Compound  Space group  Case  Theory  Remark  Energy to exchange two nearby atoms [eV]
AlGaSe₄Sr  P4/nbm, #125  Al_Ga + Ga_Al antisite pair, charge: 0  r2SCAN+rVV10  -  -0.04
Fe7Co2  P-3m1  Co and Fe on each other's sites, charge: 0  r2SCAN  -  -0.14
AgRuF7  P21/c  Ag and Ru on each other's sites, charge: 0  r2SCAN+rVV10  -  3.16
O₈TiZr₃  I4̄2m, #121  Ti_Zr + Zr_Ti antisite pair, charge: 0  r2SCAN  -  0.42
Cu₃O₅Sr₂  Cmmm, #65  Cu_Sr + Sr_Cu antisite pair, charge: 0  r2SCAN  ends as another defect, in which an exchanged atom lies far from the site that it was given  2.48
Al₃N₄Y  Cm, #8  Al_Y + Y_Al antisite pair, charge: 0  r2SCAN  -  -1.92
Sr5Bi2O2  P4/mmm  Bi and Sr on each other's sites, charge: 0  r2SCAN+rVV10  -  6.82
β-iron monoboride  Pnma, #62  B_Fe + Fe_B antisite pair, charge: 0  r2SCAN  ends as another defect, in which an exchanged atom lies far from the site that it was given  3.93
YIr2Si2  I4/mmm  Ir and Si on each other's sites, charge: 0  r2SCAN  -  3.40
Se₂Ti₉  Pbam, #55  Se_Ti + Ti_Se antisite pair, charge: 0  r2SCAN  -  1.81
MgN₂Zn₂  P3̄m1, #164  Mg_Zn + Zn_Mg antisite pair, charge: 0  r2SCAN  -  0.90
Mg₁₂Sr₂Zn₇  P6̄, #174  Mg_Zn + Zn_Mg antisite pair, charge: 0  r2SCAN  -  0.28
InLaPt  P6̄2m, #189  In_Pt + Pt_In antisite pair, charge: 0  r2SCAN  -  1.60
HgCdS2  P-4m2  Cd and Hg on each other's sites, charge: 0  r2SCAN+rVV10  -  -0.01
wurtsalt N₂ZnZr  -  Zn_Zr + Zr_Zn antisite pair, charge: 0  r2SCAN  -  1.24
famatinite Cu₃S₄Sb  I4̄2m, #121  Cu_Sb + Sb_Cu antisite pair, charge: 0  r2SCAN  -  1.72